amorphous InGaZnO4 (cooled at 270 K/ps), O atom (bonded to 1 In, 2 Ga and 1 Zn; 2.53 Å from the defect) at an O vacancy holding one H (charge +1; as H on metal; the missing O was bonded to 1 In and 2 Zn; nearest metals Zn at 1.8 Å, In at 2.2 Å, Zn at 2.3 Å, In at 2.8 Å and Ga at 3.1 Å) | r2SCAN (remark: not checked against measurements; a learned potential made the glass; includes a lasting rearrangement of the glass; without the cell's charged background, about 0.2 eV higher per unit of positive charge; with the core hole its sign may differ) | initial-state chemical shift of the O 1s binding energy from its mean in the defect-free film 0.12 eV | initial-state O 1s core-level binding energy shift relative to the same atom in the defect-free structure -0.21 eV